Calculated properties

Compound	Symmetry	System	Functional	Remark	Result
β-N4Si3	P6_3/m	palladium on the silicon site	DD-RSH-CAM	less sure for a partly filled d or f shell	transition level above valence band (+1/0) 0.75 eV; transition level below conduction band (+1/0) 6.13 eV; transition level above valence band (0/-1) 1.64 eV; transition level below conduction band (0/-1) 5.24 eV; transition level above valence band (-1/-2) 3.16 eV; transition level below conduction band (-1/-2) 3.72 eV
amorphous indium gallium zinc oxide with an atomic ratio of In:Ga:Zn = 4:2:3	-	O atom (bonded to 1 In, 1 Ga and 1 Zn at 1.80 to 2.14 Å), undefected host, quenched structure no. 1	LAK on r2SCAN geometries	such values missed their lab check; a learned potential made the glass	quadrupole coupling C_Q of ¹⁷O -3.24 MHz
a-InGaZnO4 cooled at a rate of 270 × 10¹² K/s	-	In atom (neighbours O at 2.13, 2.13, 2.14, 2.16, 2.30 and 2.42 Å; nearest metal Zn at 3.01 Å), undefected host, quenched structure no. 4	HSE06 ΔSCF on r2SCAN geometries	not checked against measurements; a learned potential made the glass	core-level In 3d binding-energy shift (relative to its element's mean in the defect-free film) -0.01 eV
N_O in amorphous In-Zn oxide (In:Zn = 1:2)	-	3-fold O site, pre-defect bonds to Zn of 1.86/1.90/1.90 Å	HISS	a learned potential made the glass; not checked against measurements, and a related check on crystals missed; one site in one model	transition level below conduction band (+1/-1) 0.82 eV; transition level above valence band (+1/-1) 2.31 eV
wurtzite BeO	P6_3mc	chromium on the beryllium site, charge state -1, 5 unpaired electrons, free-carrier scattering neglected, defect concentration 1 × 10²⁰ cm⁻³, T = 300 K, RTA	PBEsol (partly with r2SCAN force constants) + T-matrix and Boltzmann transport	the same calculation in r2SCAN missed its lab check on dopants that give free carriers; the defect's scattering is probably a little low; leaves out scattering by the defect's spin or reorientation	phonon frequency (below which 50% of the heat is carried) 8.8 THz; phonon mean free path (below which 50% of the heat is carried) 45 nm
SiOCH, modeled as methylated amorphous SiO2 with 2.8 Si-CH3 and 1.4 OH per nm²	-	bis(ethylcyclopentadienyl)ruthenium adsorbed on a full inhibitor layer of (dimethylamino)dimethyl(octyl)silane (bound by SiMe2(nOct)(NMe2) + H* → SiC10H23* + C2H7N; 0.7 per nm²), slab cell with a surface area of 1.45 nm²	ωB97M-V//r2SCAN+rVV10	not checked against measurements; one patch of a glass that a learned potential made; the slab may have a lower form	molecular adsorption energy (negative if bound) -0.81 eV
TiN(001)/amorphous Al2O3/TiN(001) with an excess of 5.2 O atoms nm⁻²	-	O atom (bonded to 1 Ti at 1.79 Å and 2 Al at 1.93 to 1.97 Å; 3.0 Å from the defect's centre; 1.9 Å into the amorphous Al2O3 from the electrode's outer plane) at O on N's site (in the electrode's outer plane) in a stack	PBEsol ΔSCF on r2SCAN geometries	atoms' shifts narrowly missed their lab check; one small model of the interface; the stack has a lower, rebuilt form; the oxide's binding energies are probably too high	core-level O 1s binding energy (from the Fermi level, calibrated to one measured line) 530.18 eV
CrB-type VB	Cmcm	r2SCAN structure, axes c < a < b	HSE06	-	mean Fermi velocity 5.67 ×10⁵ m/s